Calculated properties

According to PET-OMAD-S (machine-learned potential), Mg2SnSiN4 [I-4] has a single-crystal elastic constant C44 of 113.1 GPa. According to GGA-PBE, Sn_{Sb} in marcasite-type RuSb2 (12.5% Sn doping) has a lattice constant a of 6.079 angstrom, a cell length b of 6.716 angstrom, a c lattice constant of 3.219 angstrom, a mean dopant-site bond length (CN = 6) of 2.918 angstrom and a lattice volume change on a per-atom basis of 0.459 %.